First-principles data

SiH₄* dissociation to SiH₃* + H* on (CH₃)₃CN/Mo(110) with 2.9 (CH₃)₃CN species/nm² (surface cell area 1.75 nm²) was studied in optB88-vdW//rev-vdW-DF2 (remark: the same calculation in rev-vdW-DF2 missed its lab check on clean surfaces' barriers; an adsorbed state may be short-lived), where its reverse activation barrier from the separately adsorbed products equals 0.60 eV.